1. K4ZnNiSe4 (C2/m): hybrid DFT (HSE06) (remark: doubtful: the cell and its end members may not have kept one structure) energy relative to the composition-weighted average of K2NiSe2 and K2ZnSe2 in their Immm forms 4.701 meV/atom